Simulation summary

We ran PET-OMat-S (machine-learned potential) on CaMgC2N4 (R-3m, #166) and found that its shear modulus (Hill average) is 20.36 GPa, its Young's modulus (Hill average) is 56.12 GPa, its elastic constant C11 is 100.6 GPa, its elastic constant C12 is 39.54 GPa, its elastic constant C13 is 53.73 GPa and its elastic constant C33 is 267.4 GPa. We ran PET-OMat-S (machine-learned potential) on Fe7Co5PtNi (P4mm) and found that its shear modulus (Hill average) is 58.23 GPa, its Young's modulus (Hill average) is 157.3 GPa, its elastic constant C11 is 213.9 GPa, its elastic constant C12 is 145.6 GPa, its elastic constant C13 is 165.0 GPa and its elastic constant C33 is 200.4 GPa. When Ti3SiO (Pm-3m, #221) is calculated with SevenNet-0 (machine-learned potential), the shear modulus (Hill average) is 52.48 GPa, the Young's modulus (Hill average) is 135.4 GPa, the elastic constant C11 is 220.1 GPa, the elastic constant C12 is 50.96 GPa, the elastic constant C44 is 37.75 GPa and the Poisson's ratio (Hill average) is 0.290. We ran DFT-PBEsol on K2HfRuO6 (Fm-3m) (remark: doubtful) and found that its shear modulus (Hill average) is 107.2 GPa, its Young's modulus (Hill average) is 267.7 GPa, its elastic constant C11 is 393.0 GPa, its elastic constant C12 is 69.86 GPa, its elastic constant C44 is 80.97 GPa and its Poisson's ratio (Hill average) is 0.249. When manganese(II) carbodiimide (P6_3/mmc, #194) is calculated with DFT (r2SCAN) (remark: not the ground state), the shear modulus (Hill average) is 29.67 GPa, the Young's modulus (Hill average) is 81.45 GPa, the elastic constant C11 is 138.4 GPa, the elastic constant C12 is 57.42 GPa, the elastic constant C13 is 78.41 GPa and the elastic constant C33 is 341.9 GPa. When intermetallic Fe7Pt (I4/mmm, #139) is calculated with EAM (force field), the shear modulus (Hill average) is 88.55 GPa, the Young's modulus (Hill average) is 232.1 GPa, the elastic constant C11 is 354.0 GPa, the elastic constant C12 is 94.26 GPa, the elastic constant C13 is 169.2 GPa and the elastic constant C33 is 265.7 GPa. When GaAlBAs3 (Cm, #8) (constrained to the GaAlBP3 lattice) is calculated with DFT (r2SCAN), the shear modulus (Hill average) is 65.12 GPa, the Young's modulus (Hill average) is 170.4 GPa, the Poisson's ratio (Hill average) is 0.308, the longitudinal speed of sound in a polycrystal is 6.627 km/s and the transverse speed of sound in a polycrystal is 3.488 km/s. When InGaAl4Bi2Sb4 (Cm, #8) is calculated with PET-OMAD-S (machine-learned potential), the shear modulus (Hill average) is 24.04 GPa, the Young's modulus (Hill average) is 61.29 GPa, the Poisson's ratio (Hill average) is 0.275, the longitudinal speed of sound in a polycrystal is 3.793 km/s, the transverse speed of sound in a polycrystal is 2.114 km/s and the elastic Debye temperature is 223.5 K. We ran MACE-MPA-0 (machine-learned potential) on Pd2NiSiGe2 (P-4m2, #115) and found that its shear modulus (Hill average) is 29.78 GPa, its Young's modulus (Hill average) is 82.88 GPa, its elastic constant C11 is 146.7 GPa, its elastic constant C12 is 136.1 GPa, its elastic constant C13 is 103.2 GPa and its elastic constant C33 is 168.4 GPa. When Sc2MnIr2NiAl2 (P-4m2, #115) is calculated with PET-OMat-S (machine-learned potential), the shear modulus (Hill average) is 41.33 GPa, the Young's modulus (Hill average) is 112.5 GPa, the elastic constant C11 is 210.2 GPa, the elastic constant C12 is 75.50 GPa, the elastic constant C13 is 128.8 GPa and the elastic constant C33 is 137.6 GPa. We ran DFT-PBEsol on the cesium cadmium zinc fluoride Cs2CdZnF6 (Fm-3m, #225) and found that its shear modulus (Hill average) is 31.17 GPa, its Young's modulus (Hill average) is 81.51 GPa, its elastic constant C11 is 114.4 GPa, its elastic constant C12 is 48.77 GPa and its elastic constant C44 is 30.11 GPa. When C6H5IN2 (P-1) is calculated with PET-MAD-S 1.6+D3(BJ) (machine-learned potential), the shear modulus (Hill average) is 8.20 GPa, the Young's modulus (Hill average) is 19.90 GPa and the Poisson's ratio (Hill average) is 0.214. We ran MACE-MPA-0 (machine-learned potential) on TaNb2CN2 (P-3m1, #164) and found that its shear modulus (Hill average) is 86.40 GPa, its Young's modulus (Hill average) is 238.7 GPa, its elastic constant C11 is 447.6 GPa, its elastic constant C12 is 271.8 GPa, its elastic constant C13 is 285.4 GPa and its elastic constant C33 is 441.0 GPa. When La2NOCl (P3m1, #156) is calculated with SevenNet-l3i5 (machine-learned potential), the shear modulus (Hill average) is 19.48 GPa, the Young's modulus (Hill average) is 52.23 GPa, the elastic constant C11 is 107.6 GPa, the elastic constant C12 is 63.33 GPa, the elastic constant C13 is 30.94 GPa and the elastic constant C33 is 61.85 GPa. When Hg5ZnS2Te4 (P3m1, #156) is calculated with DFT (r2SCAN), the shear modulus (Hill average) is 14.39 GPa, the Young's modulus (Hill average) is 39.03 GPa, the elastic constant C11 is 67.93 GPa, the elastic constant C12 is 33.83 GPa, the elastic constant C13 is 31.39 GPa and the elastic constant C33 is 79.79 GPa. We ran DFT (r2SCAN) on anatase TiO2 (I41/amd) and found that its shear modulus (Hill average) is 63.08 GPa, its Young's modulus (Hill average) is 171.0 GPa, its energy relative to the Pbcn structure is -6.96 meV/atom, its Poisson's ratio (Hill average) is 0.355 and its longitudinal speed of sound in a polycrystal is 8.538 km/s. In experiments on TiO2 (P42/mnm), the shear modulus is 111.5 GPa (polycrystal, 298 K, density 4250 kg/m3, read from graph). In experiments on TiO2 (rutile, P42/mnm), the Young's modulus is 283 GPa (ceramic), the Poisson's ratio is 0.29 (isotropic polycrystalline average) and the longitudinal speed of sound is 9.253 km/s (single crystal, 298 K, Hill average from single-crystal constants, ultrasonic pulse). We ran PET-OMat-S (machine-learned potential) on intermetallic Sc4PtCo2Ga (R-3m, #166) and found that its shear modulus (Hill average) is 44.84 GPa, its Young's modulus (Hill average) is 117.8 GPa, its elastic constant C11 is 174.1 GPa, its elastic constant C12 is 76.96 GPa, its elastic constant C13 is 66.04 GPa and its elastic constant C33 is 182.3 GPa. When the cesium potassium lithium antimonide CsKLiSb (P2_1/m, #11) is calculated with AM05, the shear modulus (Hill average) is 7.24 GPa, the Young's modulus (Hill average) is 18.37 GPa, the Poisson's ratio (Hill average) is 0.269, the longitudinal speed of sound in a polycrystal is 2.667 km/s and the transverse speed of sound in a polycrystal is 1.499 km/s. When potassium zirconium fluoride (P-62m, #189) (constrained to the K2UF6 lattice) is calculated with PET-OMat-S (machine-learned potential), the shear modulus (Hill average) is 13.78 GPa, the Young's modulus (Hill average) is 35.45 GPa, the elastic constant C11 is 49.54 GPa, the elastic constant C12 is 28.61 GPa, the elastic constant C13 is 5.46 GPa and the elastic constant C33 is 70.05 GPa. We ran rev-vdW-DF2 on nickel(III) chloride (R-3, #148) and found that its shear modulus (Hill average) is 8.41 GPa, its Young's modulus (Hill average) is 22.54 GPa, its elastic constant C11 is 60.21 GPa, its elastic constant C12 is 27.35 GPa, its elastic constant C13 is 8.40 GPa and its elastic constant C33 is 27.42 GPa. When the lithium lutetium telluride LiLuTe2 (R-3m, #166) is calculated with PET-OMAD-S+D3(BJ) (machine-learned potential), the shear modulus (Hill average) is 24.82 GPa, the Young's modulus (Hill average) is 62.48 GPa, the elastic constant C11 is 68.99 GPa, the elastic constant C12 is 21.19 GPa, the elastic constant C13 is 32.55 GPa and the elastic constant C33 is 82.93 GPa. When YPt7 (Fm-3m) is calculated with PET-OMAD-S (machine-learned potential), the shear modulus (Hill average) is 69.51 GPa, the Young's modulus (Hill average) is 187.9 GPa, the elastic constant C11 is 273.6 GPa, the elastic constant C12 is 180.1 GPa, the elastic constant C44 is 90.68 GPa and the Poisson's ratio (Hill average) is 0.352. When the mercury zinc selenide HgZn6Se7 (R3m, #160) is calculated with PET-MAD-S 1.6 (machine-learned potential), the shear modulus (Hill average) is 26.02 GPa, the Young's modulus (Hill average) is 67.90 GPa, the elastic constant C11 is 96.57 GPa, the elastic constant C12 is 38.58 GPa, the elastic constant C13 is 35.45 GPa and the elastic constant C33 is 110.0 GPa. When intermetallic NbAu2Co (P4/mmm, #123) is calculated with SevenNet-0 (machine-learned potential) (remark: doubtful: it relaxed to a cell whose proportions differ from the given one's by over 8%), the shear modulus (Hill average) is 39.42 GPa, the Young's modulus (Hill average) is 111.2 GPa, the elastic constant C11 is 269.4 GPa, the elastic constant C12 is 202.5 GPa, the elastic constant C13 is 179.7 GPa and the elastic constant C33 is 229.2 GPa.